Computed values

* product-complex minimum on the gas-phase potential energy surface for the protolysis AlH₂F + H₂ → AlH₃ + HF, S = 0: r2SCAN-D4//ωB97X-D3(BJ) (remark: not checked against measurements) enthalpy minus the summed enthalpies of the isolated reactants, all at 298 K 143.2 kJ/mol